First-principles data

| formula | symmetry | theory | result |
|---|---|---|---|
| monoclinic Rh2Nb6Ta | C2/m, #12 | r²SCAN | n(Ta 5d) per atom summed over filled states 3.8; occupied Ta 5d band centre relative to E_F -2.58 eV; n(Nb 4d) per atom summed over filled states 4.2; occupied Nb 4d band centre relative to E_F -2.23 eV; n(Rh 4d) per atom summed over filled states 8.2; occupied Rh 4d band centre relative to E_F -3.42 eV |
| monoclinic PdCaSr | P2_1/m, #11 | r2SCAN+rVV10 | n(Pd 4d) per atom summed over filled states 9.7; occupied Pd 4d band centre relative to E_F -2.90 eV |
| orthorhombic Fe7C3 | Pnma, #62 | r²SCAN | n(Fe 3d) per atom summed over filled states 6.7; occupied Fe 3d band centre relative to E_F -2.95 eV; n(C 2p) per atom summed over filled states 3.5; occupied C 2p band centre relative to E_F -5.80 eV |
| Y2Au4Ga5 | Fmmm | r²SCAN | n(Ga 4p) per atom summed over filled states 2.3; occupied Ga 4p band centre relative to E_F -4.12 eV |
| tetragonal Zn5Ni4Ti | P4/mmm, #123 | r²SCAN | n(Ti 3d) per atom summed over filled states 3.2; occupied Ti 3d band centre relative to E_F -1.59 eV; n(Ni 3d) per atom summed over filled states 9.1; occupied Ni 3d band centre relative to E_F -1.81 eV; n(Zn 3d) per atom summed over filled states 10; occupied Zn 3d band centre relative to E_F -7.41 eV |
| cubic ReLuRa2O6 | Fm-3m, #225 | r²SCAN | n(Lu 5d) per atom summed over filled states 1.4; occupied Lu 5d band centre relative to E_F -4.88 eV; n(Lu 4f) per atom summed over filled states 14; occupied Lu 4f band centre relative to E_F -3.94 eV; n(Re 5d) per atom summed over filled states 4.4; occupied Re 5d band centre relative to E_F -4.71 eV |
| Hf4TaN4 | I4/m | r²SCAN | n(Hf 5d) per atom summed over filled states 2.5; occupied Hf 5d band centre relative to E_F -3.90 eV; n(Ta 5d) per atom summed over filled states 3.6; occupied Ta 5d band centre relative to E_F -2.73 eV; n(N 2p) per atom summed over filled states 4.1; occupied N 2p band centre relative to E_F -5.76 eV |
| Mn2CrTiTe6 | R3 | r2SCAN+rVV10 | n(Te 5s) per atom summed over filled states 1.8; occupied Te 5s band centre relative to E_F -11.36 eV; n(Te 5p) per atom summed over filled states 4.6; occupied Te 5p band centre relative to E_F -2.96 eV |
| monoclinic Am2BN2I | P2_1/m, #11 | r²SCAN | n(N 2p) per atom summed over filled states 4.0; occupied N 2p band center relative to the valence band maximum -4.98 eV; n(I 5p) per atom summed over filled states 5.1; occupied I 5p band center relative to the valence band maximum -4.97 eV |
| triclinic C13H13CuKN2O3S | P-1, #2 | r2SCAN+rVV10 | n(O 2p) per atom summed over filled states 4.7; occupied O 2p band center relative to the valence band maximum -3.94 eV; n(N 2p) per atom summed over filled states 3.7; occupied N 2p band center relative to the valence band maximum -4.50 eV; n(H 1s) per atom summed over filled states 0.7; occupied H 1s band center relative to the valence band maximum -5.48 eV |
| tetragonal BiSnCa2N | P4/mmm, #123 | r²SCAN | n(Bi 6p) per atom summed over filled states 4.2; occupied Bi 6p band centre relative to E_F -2.61 eV; n(N 2p) per atom summed over filled states 4.5; occupied N 2p band centre relative to E_F -2.97 eV |
| cubic TlNi4Yb | F-43m, #216 | r²SCAN | n(Yb 5d) per atom summed over filled states 2.5; occupied Yb 5d band centre relative to E_F -3.40 eV; n(Yb 4f) per atom summed over filled states 13.6; occupied Yb 4f band centre relative to E_F -0.33 eV; n(Ni 3d) per atom summed over filled states 8.9; occupied Ni 3d band centre relative to E_F -1.72 eV |